DFT results

Within rVV10, Nb3MoS8 (R3m) (remark: doubtful: the cell and its end members may not have kept one structure) is found to have a MoS2–NbS2 mixing energy (R3m endmembers as reference) of 4.899 meV/atom.